Calculated properties

Q: What does r²SCAN give for orthorhombic Zr2ZnN [Cmcm]?
A: The plasma energy ħω_p along a is 4.2 eV, the plasma frequency along the b axis is 2.4 eV and the plasma energy along the c axis is 2.7 eV.

Q: What does r²SCAN give for PdPt2Zn3 [P4/mmm]?
A: The unscreened plasma energy ħω_pl is 7.3 eV, the root mean square electron velocity on the Fermi surface is 1.18 ×10⁶ m/s, the electronic density of states N(EF) for both spin directions is 0.20 per eV per atom, the EPC constant λ is 0.16, the electron–phonon transport coupling constant λtr is 0.17 and the phonon energy at 50% of the integrated transport EPC strength λtr is 12 meV.

Task: estimate the GGA-PBEsol result for YbCo2 [Fd-3m].
Answer: majority-spin plasma energy 2.7 eV, majority-spin density of states at the Fermi level 0.16 per eV per atom, EPC constant λ (majority spin) 0.11, transport e-ph coupling strength of majority-spin electrons 0.12, ħω_p (minority spin) 1.8 eV and Fermi-level DOS of minority-spin electrons 2.33 per eV per atom

Task: estimate the PBEsol + SOC result for hexagonal NiPo [P63/mmc].
Answer: unscreened plasma energy ħω_pl 4.8 eV, root mean square electron velocity on the Fermi surface 0.48 ×10⁶ m/s, electronic density of states N(EF) for both spin directions 0.73 per eV per atom, EPC constant λ 0.43, electron–phonon transport coupling constant λtr 0.44 and phonon energy at 50% of the integrated transport EPC strength λtr 12 meV

Q: What does r²SCAN give for tetragonal Ti2Si [I4/mcm]?
A: The plasma energy ħω_p along a is 2.6 eV and the plasma energy along the c axis is 4.0 eV.

Task: estimate the r²SCAN result for PrRh3B2 [P6/mmm].
Answer: unscreened plasma energy ħω_pl 5.0 eV, root mean square electron velocity on the Fermi surface 0.49 ×10⁶ m/s, Allen–Dynes logarithmically averaged phonon energy 15 meV, Allen–Dynes root-mean-square phonon frequency ω2 23 meV, Eliashberg function moment 2∫ω α²F(ω) dω 440 meV² and λ-weighted median phonon energy 13 meV

Q: What does r²SCAN give for tetragonal PrNi2B2C [I4/mmm]?
A: The plasma energy ħω_p along a is 5.0 eV and the plasma energy along the c axis is 4.1 eV.

Q: What does r²SCAN give for Heusler YAu2In [Fm-3m]?
A: The unscreened plasma energy ħω_pl is 6.4 eV, the root mean square electron velocity on the Fermi surface is 0.92 ×10⁶ m/s, the electronic density of states N(EF) for both spin directions is 0.39 per eV per atom, the EPC constant λ is 0.72, the electron–phonon transport coupling constant λtr is 0.73 and the phonon energy at 50% of the integrated transport EPC strength λtr is 5.0 meV.

Q: What does r²SCAN give for η-carbide Mo4Ni2C?
A: The unscreened plasma energy ħω_pl is 3.7 eV, the root mean square electron velocity on the Fermi surface is 0.32 ×10⁶ m/s, the electronic density of states N(EF) for both spin directions is 0.62 per eV per atom, the EPC constant λ is 0.60, the electron–phonon transport coupling constant λtr is 0.62 and the phonon energy at 50% of the integrated transport EPC strength λtr is 18 meV.

Task: estimate the r²SCAN result for eta-Ti3NiAl2O.
Answer: unscreened plasma energy ħω_pl 1.8 eV, root mean square electron velocity on the Fermi surface 0.17 ×10⁶ m/s, electronic density of states N(EF) for both spin directions 0.53 per eV per atom, EPC constant λ 0.40, electron–phonon transport coupling constant λtr 0.40 and phonon energy at 50% of the integrated transport EPC strength λtr 25 meV

Q: What does PBEsol + SOC give for tetragonal CaIr2Ge2 [I4/mmm]?
A: The plasma energy ħω_p along a is 3.7 eV and the plasma energy along the c axis is 4.8 eV.

Task: estimate the r²SCAN result for Ho2OsGe2 [C2/m].
Answer: unscreened plasma energy ħω_pl 1.9 eV, root mean square electron velocity on the Fermi surface 0.22 ×10⁶ m/s, electronic density of states N(EF) for both spin directions 0.54 per eV per atom, EPC constant λ 0.52, electron–phonon transport coupling constant λtr 0.51 and phonon energy at 50% of the integrated transport EPC strength λtr 12 meV